First-principles data

| crystal | theory | remark | energy change on dissociation at 0 K [eV] |
|---|---|---|---|
| gas-phase dissociation MoO2(NMe2)⁻ → MoO(NMe2)⁻ + O | ωB97M-V//ωB97X-D3(BJ) | not checked against measurements | 7.28 |